Q: What does PBE give for AgAlTe2 in I-42d?
A: The bulk modulus is 51 GPa.

Q: What does SevenNet-l3i5 (machine-learned potential) give for HfZrPbSrO<sub>6</sub> in Pm, no. 6?
A: The bulk modulus is 131 GPa.